First-principles data

Formula  Symmetry  Case  Method  Remark  Result
rutile SnO2  P42/mnm  niobium–zinc complex (Nb_Sn–Zn_Sn), charge +1, spin 1, about C1 symmetry, nucleus: Nb with 6 O at 1.83 to 2.10 Å, part of the defect, 4.89 Å from the atom with the most spin  DD-PBE0 on HSE06 geometries  not checked against measurements; the sign means little, as η is near 1  C_Q(⁹³Nb) -42.5 MHz
monoclinic HfO2  P21/c  niobium–sulfur complex (Nb_Hf–S_O), charge -1, spin 1, on the O site with 3 Hf at a mean 2.08 Å, about C1 symmetry, nucleus: Nb with 6 O at 2.16 to 2.25 Å and 1 S at 2.34 Å, part of the defect and with the most spin  HSE06  not checked against measurements  C_Q(⁹³Nb) 66.7 MHz; quadrupolar asymmetry parameter η_Q 0.12
monoclinic ZrO2  P21/c  Nb on Zr's site next to Y on Zr's site, charge -1, spin 1/2, about C1 symmetry, nucleus: Nb with 7 O at 2.01 to 2.28 Å, part of the defect and with the most spin  HSE06  not checked against measurements; the sign means little, as η is near 1  C_Q(⁹³Nb) -113 MHz; quadrupolar asymmetry parameter η_Q 0.99